DFT results

Task: estimate the LAK on r2SCAN geometries result for an O atom (bonded to 1 In and 2 Ga; 2.94 Å from the defect) at interstitial H (charge +1; as a hydroxyl; nearest metals Ga at 2.3 Å, In at 2.7 Å, In at 2.8 Å, Ga at 2.8 Å and In at 3.0 Å) in amorphous InGaZnO4 (remark: such values missed their lab check; a learned potential made the glass).
Answer: nuclear quadrupole coupling constant C_Q of ¹⁷O 5.34 MHz